gas-phase reaction Zr(SiMe3)Cl3 → ZrCl3 + SiMe3 | a collision-limit estimate on ωB97M-V//PBE0-D3(BJ) (remark: not checked against measurements) | log10 of an upper bound on the high-pressure rate constant in s⁻¹ (200 °C): -6.7 | log10 of an upper bound on the high-pressure rate constant in s⁻¹ (300 °C): -2.2 | log10 of an upper bound on the high-pressure rate constant in s⁻¹ (400 °C): 1.0
clean RuAl(110) slab, C atom (in C2CoNO3; bonded to O and Co, and to 2 Ru and Al of the surface) of reacted Co(CO)3(NO) (split into C2CoNO3 (on Al and Ru) and CO (on Ru)), 1.00 nm⁻² coverage | PBEsol ΔSCF on r2SCAN+rVV10 geometries (remark: not checked against measurements; other products may be lower) | core-level C 1s binding-energy shift (relative to C bonded to O and Co in gaseous Co(CO)3(NO), after adding the adsorbate-free surface's work function): -3.56 eV
pair of neutral Cs and Hf atoms in vacuum, lowest electronic state found, relative to the separated-atom limit | scalar-relativistic PBE0 (remark: not checked against measurements; lacks spin-orbit coupling, which matters here) | interaction energy (1.2 Å apart): 138.5 eV | interaction energy (1.3 Å apart): 95.20 eV | interaction energy (1.4 Å apart): 65.42 eV | interaction energy (1.5 Å apart): 45.22 eV | interaction energy (1.6 Å apart): 31.46 eV | interaction energy (1.8 Å apart): 15.01 eV
N occupying the oxygen site in amorphous 1:4:1 In-Ga-Zn oxide, site mean, EF set to the CBM, μ values = ½E(N2) and ½E(O2) | DFT-r2SCAN (remark: a learned potential made the glass; not checked against measurements, and a related check on crystals missed) | formation energy (charge +1): 5.59 eV | formation energy (charge -1): 3.83 eV
gas-phase electron-impact dissociative ionization SnHCl3 + e⁻ → H⁺ + SnCl3 + 2e⁻ | PBE0-D3(BJ)//ωB97X-D3(BJ) (remark: not checked against measurements) | thermochemical threshold energy at 0 K: 16.43 eV
clean (-111)-oriented monoclinic HfO2 surface, C atom (bonded to 3 H and Al, and to Hf of the surface) of intact adsorbed AlMe2Cl, 0.76 nm⁻² coverage | HSE06 ΔSCF on r2SCAN+rVV10 geometries (remark: its lab check passed, but had no case like this) | core-level C 1s binding energy (from the vacuum level of the adsorbate-free surface, calibrated to one measured line): 288.84 eV
reaction Ir(MeCp)(chd)* → Ir(chd)* + (MeCp)* on Ir(111) precovered with 1.2 (MeCp) per nm², 1.61 nm² cell, chd: 1,3-cyclohexadiene | harmonic transition-state theory on RPBE//rev-vdW-DF2 (remark: the path may rise further; only an estimate, as no saddle converged; may be too fast, as any rise to the separated fragments isn't counted; the reactant is unbound in this method, so this means little) | log10 of the forward rate constant in s⁻¹ (200 °C): -11.4 | log10 of the forward rate constant in s⁻¹ (300 °C): -7.5 | log10 of the forward rate constant in s⁻¹ (400 °C): -4.8
amorphous In-Ga-Zn oxide (In:Ga:Zn = 1:3:6), Zn atom (neighbours O at 1.85, 1.88 and 1.92 Å; nearest metal Zn at 2.89 Å; 4.51 Å from the defect) at an O vacancy (charge +1; the missing O was bonded to 2 Ga and 1 Zn; nearest metals Ga at 1.7 Å, Ga at 1.7 Å, Zn at 2.0 Å, Zn at 3.1 Å and Zn at 3.5 Å) | HSE06 on r2SCAN geometries (remark: a learned potential made the glass; this form is never the stable one in HSE06) | net s spin on the atom (in its PAW sphere): 0.003 electrons | net p spin on the atom (in its PAW sphere): 0.003 electrons | net d spin on the atom (in its PAW sphere): 0.001 electrons
clean (111) surface of copper, reaction Hf(NMe2)4 → C8H23HfN4* + H* (by C-H scission; Hf(NMe2)4 = tetrakis(dimethylamido)hafnium) at a full inhibitor layer of CF3COOH (bound by CF3COOH → C2O2F3* + ½ H2; 6.1 per nm²), less one molecule per cell,, 1.48 nm² surface unit cell | r2SCAN+rVV10 (remark: not checked against measurements) | transition-state energy (relative to the separated reactants): -0.65 eV | activation barrier (from the adsorbed state): 0.55 eV | reaction energy (from the separated reactants to the adsorbed products): -1.55 eV
the gas-phase dissociation GeHMeCl → GeHMe + Cl | PBE0-D3(BJ)//ωB97X-D3(BJ) (remark: not checked against measurements) | bond dissociation energy at 0 K: 3.22 eV
hexagonal GaN, hydrogen–aluminum complex (H_{i}–Al_{Ga}), lowest-energy structure taken separately for each charge | DD-r2SCAN (remark: not checked against measurements) | lowest principal value of the elastic dipole (positive if it expands the crystal) (charge -1, Fermi level at the valence band top): -0.6 eV | middle principal value of the elastic dipole (positive if it expands the crystal) (charge -1, Fermi level at the valence band top): 0.6 eV | highest principal value of the elastic dipole (positive if it expands the crystal) (charge -1, Fermi level at the valence band top): 6.6 eV
intermediate of the gas-phase ligand exchange Al(CH3CH(CH3)O)(CH3)2 + Zn(C2H5)2 → Al(C2H5)(CH3)2 + Zn(CH3CH(CH3)O)(C2H5), 2S+1 = 1, both reactant-side and product-side bonds present | ωB97X-D3(BJ) | Zn-O distance (bond that the reaction forms): 1.95 Å | Zn-O Mayer bond order (bond that the reaction forms): 0.44
OH-terminated α-cristobalite SiO2(101) with 4.9 single Si-OH groups per nm², band of the O-H stretch of weakly hydrogen-bonded OH bonded to Si (one mode per cell) at the reacting site before the step O-H* + Hf(MeCp)2Me(OMe) → O-Hf(MeCp)2(OMe)* + CH4, 1.6 nm² supercell | r2SCAN+rVV10 (remark: such values missed their lab check in r2SCAN+rVV10) | harmonic wavenumber: 3697 cm-1 | harmonic wavenumber with D in place of H: 2693 cm-1
glassy InGaZnO4, Ga atom (neighbours O at 1.91, 1.92, 2.04 and 2.08 Å; nearest metal In at 2.99 Å; 2.21 Å from the defect) with the most spin in its sphere at an O vacancy (charge +1; the missing O was bonded to 1 In and 2 Ga; nearest metals Ga at 2.2 Å, In at 2.3 Å, Ga at 2.9 Å, In at 2.9 Å and Zn at 3.6 Å) | LAK on r2SCAN geometries (remark: not checked against measurements; a learned potential made the glass; the isotropic part lacks core polarization; this form is never the stable one in HSE06) | isotropic ⁶⁹Ga hyperfine coupling: 1227 MHz | principal ⁶⁹Ga hyperfine value (smallest in size): 1175 MHz | principal ⁶⁹Ga hyperfine value (middle in size): 1179 MHz | principal ⁶⁹Ga hyperfine value (largest in size): 1327 MHz
AlN in the flat-layer P6_3/mmc-type hexagonal structure (planarity imposed), 8.33% of cation sites occupied by La, epitaxially strained to the (0001) plane of the wurtzite phase at -2% biaxial strain, single Al44La4N48 SQS | DFT-PBEsol (remark: not checked against measurements) | lattice constant a: 3.123 Å | lattice constant c: 5.250 Å
pair of neutral Si and Sb atoms in vacuum, Si → Sb (at rest), vs. E_lab, classical scattering on the repulsive part of V(r), lowest state found | scalar-relativistic r2SCAN (remark: not checked against measurements) | nuclear stopping cross section (at 123 eV): 150 eV Å² | nuclear stopping cross section (at 369 eV): 270 eV Å² | nuclear stopping cross section (at 1231 eV): 467 eV Å²
surface step CH3N(C)CH3* + O* → CH3N(C)CH2* + OH* on the (0001) face of ruthenium | optB88-vdW//rev-vdW-DF2 (remark: the same calculation in rev-vdW-DF2 missed its lab check) | activation barrier from the separately adsorbed reactants: 1.71 eV
orthorhombic Rb5Cd2Tl11 in Amm2, r²SCAN geometry, a < c < b setting | PBEsol + Boltzmann transport with a constant mean free path (remark: the same calculation in r2SCAN missed its lab check; may not be converged; so anisotropic that a polycrystal's value can lie far from the mean) | ordinary weak-field Hall coefficient at 295 K (negative if electron-like) (field along a): 0.700 ×10⁻¹⁰ m³/C | ordinary weak-field Hall coefficient at 295 K (negative if electron-like) (field along b): 20.4 ×10⁻¹⁰ m³/C | ordinary weak-field Hall coefficient at 295 K (negative if electron-like) (field along c): 38.3 ×10⁻¹⁰ m³/C | ordinary weak-field Hall coefficient at 295 K (negative if electron-like) (averaged over directions): 19.8 ×10⁻¹⁰ m³/C
gaseous CF2BrCF2Br, name: 1,2-dibromotetrafluoroethane | PBE0-D3(BJ)//ωB97X-D3(BJ) | vertical ionization energy: 10.86 eV | adiabatic ionization energy: 10.28 eV
gaseous H2Se, name: hydrogen selenide | binary-encounter-Bethe (BEB) theory on Hartree-Fock orbitals with an ωB97M-V threshold (remark: not checked against measurements) | total electron-impact ionization cross section at 10 eV: 0.0507 Å² | total electron-impact ionization cross section at 12 eV: 0.476 Å² | total electron-impact ionization cross section at 15 eV: 1.23 Å² | total electron-impact ionization cross section at 20 eV: 2.60 Å² | total electron-impact ionization cross section at 30 eV: 4.15 Å² | total electron-impact ionization cross section at 50 eV: 5.09 Å²
threefold-coordinated Ga atom with one dangling bond and three N neighbours, near the interface between SiO2 and the polar faces of GaN, 0.7 Å into the GaN from interface 1, the Ga face, (0001), of GaN against SiO2, total charge 0, reaction: among the atoms of Ga• + HCl, a step that breaks O-H and forms Ga-Cl | LC-ωPBE (remark: one path at one site in one model; an end point may not be fully relaxed; not checked against measurements) | energy of the initial state relative to the neutral dangling bond alone and HCl in the gas: -0.24 eV | reaction energy from separated reactants to separated products: 0.62 eV
the gas-phase dissociative electron attachment e⁻ + GeF4(thf) → GeF4⁻ + THF, thf: tetrahydrofuran | r2SCAN-D4//ωB97X-D3(BJ) (remark: not checked against measurements) | thermochemical threshold energy at 0 K: -0.91 eV
F occupying the oxygen site in amorphous 1:1:2 In-Ga-Zn oxide, site: O, original coordination: 2 Zn (1.97, 2.07 Å) + 2 In (2.13, 2.29 Å), Fermi level: CBM, reference states: ½F2 and ½O2 | HSE06 (relaxed in HSE06) (remark: a learned potential made the glass; not checked against measurements; one site in one model) | formation energy (charge +1): -0.87 eV
gaseous CH3CH2OCH2CH2 | ωB97M-V//ωB97X-D3(BJ) (remark: not checked against measurements) | adiabatic ionization energy (the cation is rearranged): 5.73 eV
the midpoint of the slip by 1/2[1-11] on (110) in a random bcc Mo0.75Nb0.25 alloy, without segregation | DFT-r2SCAN (remark: rough) | expansion normal to the fault: 0.19 Å
splitting of surface-bound CHCHC into surface-bound CCHC and one hydrogen adatom on the silicon/titanium-terminated (131) face of C54 TiSi2 (a-axis shortest, c-axis longest) | r2SCAN+rVV10//rev-vdW-DF2 (remark: not checked against measurements) | reaction energy (each species adsorbed separately): 0.33 eV
m-ZrO2, vacancy–fluorine complex (V_{O}–F_{O}), charge 0, spin 1/2, on the O site with 4 Zr at a mean 2.21 Å and the O site with 3 Zr at a mean 2.09 Å, about C1 symmetry, nucleus: Zr with 6 O at 2.04 to 2.31 Å, 3.33 Å from the atom with the most spin | DD-PBE0 on HSE06 geometries (remark: not checked against measurements) | quadrupole coupling eQVzz/h of ⁹¹Zr: -23.0 MHz
cubic BN in F-43m, vacancy–vacancy complex (V_{N}–V_{B}), charge +1, spin 1/2, about Cs symmetry, nucleus: N with 3 B at 1.47 to 1.50 Å, 2.74 Å from the atom with the most spin, mean of 2 alike | r2SCAN on HSE06 geometries (remark: in a test radical the isotropic part was over 25% off the all-electron value) | isotropic ¹⁴N hyperfine coupling a: 14.3 MHz | axial ¹⁴N hyperfine coupling b (A∥ = a + 2b): 5.92 MHz
HF-mediated Si–O bond hydrolysis in Si(OH)F2–OSiH3 (SiO2 cluster model) in water, microsolvated by 3 extra waters, 1 mol/L etchant, associative route, not the most favorable path found | DLPNO-CCSD(T)/CBS//B3LYP-D4 plus ωB97M-V/SMD solvation (remark: this method missed its lab check) | Gibbs energy barrier at 25 °C (largest rise from the reactants or any minimum reached first): 65.1 kJ/mol
TiN (100), bare, reaction AlMe2(OiPr) → C5H12AlO* + H* (by C-H scission, on the surface's metal atoms; AlMe2(OiPr) = isopropoxodimethylaluminium), supercell area 1.16 nm², p_gas = 10 Pa | transition-state theory on rev-vdW-DF2//r2SCAN+rVV10 (remark: this method missed its lab check on sticking probabilities) | Arrhenius activation energy of the reaction from the adsorbed state (250 °C): 1.78 eV | log10 of the rate constant of the reaction from the adsorbed state in s⁻¹ (250 °C): -4.5 | log10 of the reverse rate constant in s⁻¹ (250 °C): 6.4 | log10 of the reaction probability per collision (250 °C): -2.2
amorphous Ta2O5 with 4.7×10¹⁴ OH/cm², reaction O-H* + Hf(NMe2)4 → O-Hf(NMe2)3* + HNMe2 (Hf(NMe2)4 = tetrakis(dimethylamido)hafnium) at a full inhibitor layer of bis(dimethylamino)dimethylsilane (bound by SiMe2(NMe2)2 + H* → SiC4H12N* + C2H7N; 3.1 per nm²), less one molecule per cell,, supercell area 1.27 nm², p_gas = 10 Pa | transition-state theory on optB88-vdW//r2SCAN+rVV10 (remark: not checked against measurements; from a constrained structure, not a true saddle; one patch of a glass that a learned potential made; the slab has a lower form; with estimated vibrations) | log10 of the net rate per site in s⁻¹, ignoring competing reactions (150 °C): 0.9 | log10 of the net rate per site in s⁻¹, ignoring competing reactions (250 °C): -0.5 | log10 of the net rate per site in s⁻¹, ignoring competing reactions (350 °C): -1.5
Al(NMe2)3 adsorbed on bare α-Al2O3(0001), not dissociated, surface concentration 0.73E14 cm-2 | rev-vdW-DF2//r2SCAN+rVV10 (remark: not checked against measurements; partly dissociated, with a bond stretched by over 18%; counts from the monomer, though the vapour can be largely dimers) | adsorption energy (negative if bound): -6.07 eV